First-principles data

Formula & Symmetry & System & Functional & Result \\
\hline
K4H2ClBr & P2/m & at 2 GPa & r²SCAN & lowest ω$_{opt}$(Γ) (< 0 if imaginary) 54.81 cm^-1; one-third of the trace of the high-frequency dielectric tensor 2.545; orientationally averaged refractive index in the long-wavelength limit 1.595 \\
MoSe$_2$Te$_2$V & P3m1, #156 & - & rVV10 & lowest ω$_{opt}$(Γ) (< 0 if imaginary) 21.08 cm^-1 \\
KCsMg2P2 & P4mm & - & r²SCAN & lowest ω$_{opt}$(Γ) (< 0 if imaginary) 72.12 cm^-1; Tr(κ$_L$)/3 at 300 K 3.068 W/(m K); lattice thermal conductivity κ$_⊥$ (normal to c) at 300 K 4.216 W/(m K); c-axis component of the lattice thermal conductivity tensor at 300 K 0.771 W/(m K); orientation-averaged phonon thermal conductivity at 300 K for isotopically pure material 3.096 W/(m K) \\
ordered Sn$_{0.5}$Ge$_{0.5}$ & P3m1, #156 & -0.75% biaxial strain in the (11-20) plane & PBEsol & lowest ω$_{opt}$(Γ) (< 0 if imaginary) 32.61 cm^-1 \\
CuInSSe & I2$_1$2$_1$2$_1$, #24 & -1.5% uniaxial strain along [001] & CHGNet 0.3.0 (machine-learned potential) & lowest ω$_{opt}$(Γ) (< 0 if imaginary) 41.49 cm^-1 \\
MnPt5 & Cmmm & - & HISS & lowest ω$_{opt}$(Γ) (< 0 if imaginary) 101.2 cm^-1 \\
Al$_6$ScY & P$\bar{6}$m2, #187 & - & PET-OMat-S (machine-learned potential) & lowest ω$_{opt}$(Γ) (< 0 if imaginary) 139.8 cm^-1 \\
CN$_5$Zr$_6$ & P$\bar{3}$1m, #162 & - & PET-MAD-S 1.6 (machine-learned potential) & lowest ω$_{opt}$(Γ) (< 0 if imaginary) 168.1 cm^-1 \\
ZrSi2-type hafnium digermanide & - & +2% uniaxial strain along [001], other dimensions held & PBEsol & lowest ω$_{opt}$(Γ) (< 0 if imaginary) 68.47 cm^-1 \\
SrHOI & P63mc & at 1.5 GPa & r²SCAN & lowest ω$_{opt}$(Γ) (< 0 if imaginary) 32.01 cm^-1; one-third of the trace of the high-frequency dielectric tensor 3.331; orientationally averaged refractive index in the long-wavelength limit 1.825; optical anisotropy Δn (n$_e$ − n$_o$) -0.007 \\
Fe2In3 & P-3m1 & - & r²SCAN & lowest ω$_{opt}$(Γ) (< 0 if imaginary) 72.32 cm^-1 \\
As$_2$CsK$_2$RbZn & R3m, #160 & - & PET-OMat-S (machine-learned potential) & lowest ω$_{opt}$(Γ) (< 0 if imaginary) 28.43 cm^-1 \\
BaCuGe$_2$Ru & I$\bar{4}$m2, #119 & - & HSE06 & lowest ω$_{opt}$(Γ) (< 0 if imaginary) 87.45 cm^-1 \\
F$_6$In$_2$Ti & C2/m, #12 & +3% shear strain between [001] and [010] & PBEsol & lowest ω$_{opt}$(Γ) (< 0 if imaginary) 31.14 cm^-1; one-third of the trace of the high-frequency dielectric tensor 4.008; orientationally averaged refractive index in the long-wavelength limit 2.002 \\
BeZn2Te3 & P3m1 & at 1.5 GPa & HSEsol & lowest ω$_{opt}$(Γ) (< 0 if imaginary) 40.17 cm^-1 \\
AgScSe$_2$ & R$\bar{3}$m, #166 & - & LDA & lowest ω$_{opt}$(Γ) (< 0 if imaginary) 63.95 cm^-1 \\
BaN$_2$Zr & P4/nmm, #129 & at 12 GPa & PBEsol & lowest ω$_{opt}$(Γ) (< 0 if imaginary) 85.48 cm^-1 \\
AlNi$_5$ & Cmmm, #65 & -1.5% uniaxial strain along [001] & PBEsol & lowest ω$_{opt}$(Γ) (< 0 if imaginary) 184.8 cm^-1 \\
BaGaPdSr & R3m, #160 & at 6 GPa & PET-OMAD-S (machine-learned potential) & lowest ω$_{opt}$(Γ) (< 0 if imaginary) 86.02 cm^-1 \\
scandium sesquitelluride & R$\bar{3}$, #148 & - & PET-OMAD-S (machine-learned potential) & lowest ω$_{opt}$(Γ) (< 0 if imaginary) 72.33 cm^-1; Tr(κ$_L$)/3 at 300 K 2.737 W/(m K); lattice thermal conductivity κ$_⊥$ (normal to c) at 300 K 2.950 W/(m K); c-axis component of the lattice thermal conductivity tensor at 300 K 2.309 W/(m K); orientation-averaged phonon thermal conductivity at 300 K for isotopically pure material 2.769 W/(m K) \\
AgCuGa$_2$O$_4$ & P$\bar{6}$m2, #187 & at 3 GPa & PBEsol & lowest ω$_{opt}$(Γ) (< 0 if imaginary) 43.39 cm^-1 \\
Cs3TaS2Se2 & Fmm2 & - & PET-OMAD-S (machine-learned potential) & lowest ω$_{opt}$(Γ) (< 0 if imaginary) 32.43 cm^-1 \\
ordered Mo$_{0.375}$W$_{0.625}$ & C2, #5 & - & PBEsol & lowest ω$_{opt}$(Γ) (< 0 if imaginary) 120.6 cm^-1; electron-phonon mass enhancement parameter λ 0.315; mean free path of electrons at 300 K 15.60 nm \\
Rh$_3$Ti$_5$ & Im$\bar{3}$m, #229 & - & PET-OMAD-S (machine-learned potential) & lowest ω$_{opt}$(Γ) (< 0 if imaginary) 125.5 cm^-1 \\